Simulation summary

| compound | system | functional | remark | net Ir growth per cycle (100 °C) [atoms/nm²] |
|---|---|---|---|---|
| ABC-type thermal ALD of Ir on Ir(100) (A = Ir(CH2CHCH2)(CO)3, B = O2, C = H2) | doses: 10 Pa for 2 s then 100 Pa for 10 s then 100 Pa for 10 s, with 5 s purges | a mean-field microkinetic model on optB88-vdW//rev-vdW-DF2 (worse than guessing on published processes) | this model missed its lab check; the precursor already loosens a ligand as it lands; the model has no sink for the precursor's carbon, so any that stays limits growth; self-limited growth, with solid C favoured | 0.79 |